We ran DFT-HSE06 on a neutral v(Sn) center (site 3 of 3) in monoclinic Sn3Si4 in C2/m, monoclinic (42-atom supercell, Sn-rich conditions) (remark: doubtful: it includes the strain energy of another functional's geometry) and found that its formation energy E_f is 4.06 eV.
We ran r2SCAN+SOC on a neutral v(Ga) center in trigonal ZrAuGa in P3m1, trigonal (vs. pure elements, 54 atoms/cell) (remark: doubtful: it includes the strain energy of another functional's geometry) and found that its formation energy E_f is 2.64 eV.
When a neutral v(Te) center in trigonal ScTeI in P3m1, trigonal (vs. pure elements, 27 atoms/cell) is calculated with vdW-DF-C09 (remark: doubtful: it includes the strain energy of another functional's geometry), the formation energy E_f is 3.68 eV.
We ran r2SCAN+D3(BJ)+SOC on a neutral Pt vacancy (site 4 of 4) in YSc2Pt9 in P4/mmm (24-atom cell, from the pure elements) (remark: doubtful: it includes the strain energy of another functional's geometry) and found that its formation energy E_f is 1.87 eV.
We ran r2SCAN+D3(BJ)-ATM on a neutral Ta(Ru) center (site 2 of 3) in rhombohedral Ti2Ta2Ru3Cu in R3m, rhombohedral (vs. pure elements, 32 atoms/cell) (remark: doubtful) and found that its formation energy E_f is 0.83 eV.
When a neutral Sn(i) center in monoclinic SnGe7Si4 in Pm, monoclinic (vs. pure elements, 24 atoms/cell) is calculated with DFT-PBEsol (remark: doubtful: the cell, or its vacuum, may be too small for this result), the formation energy E_f is 2.64 eV.
We ran PET-OMat-S (machine-learned potential) on a neutral v(In) center (site 7 of 8) in trigonal In8N5As3 in P3m1, trigonal (vs. pure elements, 48 atoms/cell) and found that its formation energy E_f is 3.36 eV.
We ran vdW-DF-cx on a neutral Al(Ru) center (next to 6 Al and 2 Ti) in tetragonal TiRu6Al5 in I4/mmm, tetragonal (vs. pure elements, 24 atoms/cell) (remark: doubtful: it includes the strain energy of another functional's geometry) and found that its formation energy E_f is 0.02 eV.
When a neutral In(Sc) center in monoclinic Y3Sc2InN6 in P2/m, monoclinic (vs. pure elements, 24 atoms/cell) is calculated with BEEF-vdW, the formation energy E_f is 4.22 eV.
We ran MACE-MPA-0 (machine-learned potential) on a neutral Y(Ga) center (8-fold site) in tetragonal ordered YPt2In0.5Ga1.5 in P-4m2, tetragonal (vs. pure elements, 30 atoms/cell) and found that its formation energy E_f is 0.13 eV.
We ran DFT (LDA) on a neutral Te vacancy (site 4 of 7) in HfZr3SeTe7 in Pm (24-atom cell, from the pure elements) (remark: doubtful: it includes the strain energy of another functional's geometry) and found that its formation energy E_f is 3.20 eV.
We ran DFT (LDA) on a neutral v(Pd) center in monoclinic Ba2Pd6BAs in C2/m, monoclinic (vs. pure elements, 30 atoms/cell) (remark: doubtful: it includes the strain energy of another functional's geometry) and found that its formation energy E_f is 1.13 eV.
When a neutral O(i) center in trigonal Cs2LiRhCl6 in P-3m1, trigonal (vs. pure elements, 30 atoms/cell) is calculated with DFT-HSE06, the formation energy E_f is 0.82 eV.
When a neutral H interstitial in W3Ge in Pm-3n (32-atom cell, W-rich) is calculated with r2SCAN+SOC (remark: doubtful: it includes the strain energy of another functional's geometry), the formation energy E_f is 1.38 eV.
We ran MACE-MPA-0 (machine-learned potential) on a neutral v(Cu) center (14-fold site) in tetragonal MgCu5Ga2 in P4/mmm, tetragonal (vs. pure elements, 32 atoms/cell) and found that its formation energy E_f is 0.24 eV.
We ran r2SCAN+rVV10 on a neutral Fe vacancy in Sr3Fe2GaO9 in P-3m1 (45-atom cell, from the pure elements) and found that its formation energy E_f is 8.16 eV.
When a neutral v(Zn) center (next to 7 Ca, 1 Sr and 6 Zn) in monoclinic SrCa5Zn6 in C2/m, monoclinic (vs. pure elements, 36 atoms/cell) is calculated with rev-vdW-DF2 (remark: doubtful: it includes the strain energy of another functional's geometry), the formation energy E_f is 0.85 eV.
We ran SevenNet-l3i5 (machine-learned potential) on a neutral v(N) center (next to 3 Hf and 3 Nb) in hexagonal HfNbN2 in P-6m2, hexagonal (vs. pure elements, 48 atoms/cell) and found that its formation energy E_f is 2.81 eV.
We ran MACE-MPA-0 (machine-learned potential) on a neutral O(i) center in orthorhombic RuAgO3 in Pmmm, orthorhombic (vs. pure elements, 30 atoms/cell) and found that its formation energy E_f is 0.86 eV.
When a neutral v(Na) center (site 1 of 2) in trigonal ordered Rb0.5K1.5NaAs in P3m1, trigonal (vs. pure elements, 32 atoms/cell) is calculated with DFT-r2SCAN, the formation energy E_f is 1.30 eV.
We ran rVV10 on a neutral v(S) center (site 6 of 6) in trigonal TaMoS3Se in P3m1, trigonal (vs. pure elements, 36 atoms/cell) and found that its formation energy E_f is 2.94 eV.
We ran DFT-r2SCAN on a neutral v(Si) center in orthorhombic MgRhSi2 in Cmcm, orthorhombic (vs. pure elements, 32 atoms/cell) and found that its formation energy E_f is 1.31 eV.
When a neutral v(Ga) center in rhombohedral Zr2GaN in R3m, rhombohedral (vs. pure elements, 28 atoms/cell) is calculated with DFT-r2SCAN, the formation energy E_f is 2.91 eV.
When a neutral v(La) center in hexagonal LaPdGa in P-6m2, hexagonal (vs. pure elements, 36 atoms/cell) is calculated with DFT-r2SCAN (remark: doubtful), the formation energy E_f is 3.93 eV.